Simulation summary

MoN₂Zr (P6̄m2, hexagonal); LDA; D(E) averaged from about 0.4 eV below to about 0.4 eV above E_F 0.513 states/eV per atom
Cu₃IrNiPt (P3m1, trigonal), superlattice period 1 + 1; GGA-PBE; D(E) averaged from about 0.4 eV below to about 0.4 eV above E_F 0.823 states/eV per atom; spin polarization ratio near the Fermi energy -15.28 %; max. atomic spin moment m_s 0.610 μB
N₆NbTi₂WZr₂ (P3m1, trigonal), superlattice period 2 + 2; RPBE; D(E) averaged from about 0.4 eV below to about 0.4 eV above E_F 0.425 states/eV per atom
BaTaO3 (Pm-3m); GGA-PBE (remark: doubtful); D(E) averaged from about 0.4 eV below to about 0.4 eV above E_F 0.231 states/eV per atom
NiPdGe2 (P21/m), 1 + 1 superlattice; r²SCAN; D(E) averaged from about 0.4 eV below to about 0.4 eV above E_F 0.317 states/eV per atom
Pd2CoNiSi4 (P21/m), 2 + 2 superlattice; GGA-PBEsol; D(E) averaged from about 0.4 eV below to about 0.4 eV above E_F 0.245 states/eV per atom
cubic Laves phase Ir₂Y; rSCAN; D(E) averaged from about 0.4 eV below to about 0.4 eV above E_F 0.648 states/eV per atom
CoCu₂NiTi₄ (P2₁/m, monoclinic), superlattice period 2 + 2; GGA-PBEsol; D(E) averaged from about 0.4 eV below to about 0.4 eV above E_F 0.959 states/eV per atom; spin polarization ratio near the Fermi energy -14.92 %; max. atomic spin moment m_s 1.010 μB
CHfMoN (P3̄m1, trigonal), superlattice period 2 + 2; LDA; D(E) averaged from about 0.4 eV below to about 0.4 eV above E_F 0.575 states/eV per atom
GePd (P6₃/mmc, hexagonal); SCAN; D(E) averaged from about 0.4 eV below to about 0.4 eV above E_F 0.424 states/eV per atom